DFT results

CaIn4Ga2 (Cmmm) / r2SCAN meta-GGA / electrons per atom (filled shells, In 5s): 1.2 / band centre from the Fermi level (filled shells, In 5s): -5.06 eV / electrons per atom (filled shells, In 5p): 1.9 / band centre from the Fermi level (filled shells, In 5p): -3.76 eV / electrons per atom (filled shells, Ga 4s): 1.2 / band centre from the Fermi level (filled shells, Ga 4s): -6.48 eV